Calculated properties

Within DFT (r2SCAN), Ag8Zn2Ga (No. 12) is found to have a calculated E_g of 0.00 eV. Pb3(BO3)2 (No. 2) was studied in hybrid DFT (HSE06), where its calculated E_g equals 3.21 eV. Ba3ZnNb2O9 (No. 164) was studied in DD-r2SCANH with spin-orbit coupling, where its calculated E_g equals 5.08 eV. Within hybrid DFT (HSE06), Tl2Cu2HfS4 (No. 12) is found to have a calculated E_g of 1.19 eV. Within hybrid DFT (HSE06), half-Heusler HfPdSn (F-43m) is found to have a calculated E_g of 0.57 eV. Within hybrid DFT (HSE06), Sr6ScGa(BO3)6 (No. 148) is found to have a calculated E_g of 6.73 eV. Within hybrid DFT (HSE06), SrMg(CO3)2 (R-3) is found to have a calculated E_g of 7.06 eV. Within r2SCANh, NaAgGa2O4 (No. 164) is found to have a calculated E_g of 2.71 eV. Y4Pd3Ga (No. 25) was studied in DFT (r2SCAN), where its calculated E_g equals 0.00 eV. Nb5Co (Cmmm) was studied in r2SCAN+rVV10, where its calculated E_g equals 0.00 eV. Pb4SnTeS4 (No. 160) was studied in hybrid DFT (HSE06), where its calculated E_g equals 0.68 eV. Within DFT (r2SCAN), Zr3GaC2 (P63/mmc) is found to have a calculated E_g of 0.00 eV.